{"compound": "AlSn₃N", "space_group": "#221", "method": "LAK", "average DOS within approximately ±0.2 eV of the Fermi level [states/eV per atom]": 0.475}
{"compound": "Tl3ClBr2", "space_group": "P-6m2", "system": "+2.25% shear strain between [0001] and [1-100]", "method": "DFT-PBEsol", "mean NN distance [Å]": 3.187, "minimum first-shell distance around Cl [Å]": 3.133, "longest Cl bond length in the first coordination shell [Å]": 3.208}
{"compound": "ZrW2", "space_group": "Fd-3m", "system": "-3.6% biaxial strain in the (001) plane", "method": "DFT-PBE", "remark": "without LO-TO splitting", "maximum zone-center phonon frequency (no LO-TO splitting) [cm-1]": 276}
{"compound": "tetragonal NbLaO₄", "system": "(001) biaxial strain, ε = +1%", "method": "DFT-PBE", "remark": "doubtful", "hole conductivity effective mass (directional harmonic mean) [m_0]": 2.371}
{"compound": "AlGaB₂N₄", "space_group": "#8", "system": "(001) biaxial strain, ε = -2.4%", "method": "PET-OMAD-S+D3(BJ) (machine-learned potential)", "mean atomic volume [Å^3/atom]": 7.9}
{"compound": "MgZnO2", "space_group": "P3m1", "system": "P3m1 order with 17% unlike pairs", "method": "WC", "remark": "doubtful: it includes the strain energy of another functional's geometry", "heat of formation [eV atom⁻¹]": -2.05}
{"compound": "GeTiO₄", "space_group": "#65", "method": "SevenNet-l3i5+D3(BJ) (machine-learned potential)", "mean atomic volume [Å^3/atom]": 10.0}
{"compound": "Ga₄MnO₇", "space_group": "#63", "method": "PBE+U", "largest local spin magnetic moment μ_spin [μ_B]": 4.640}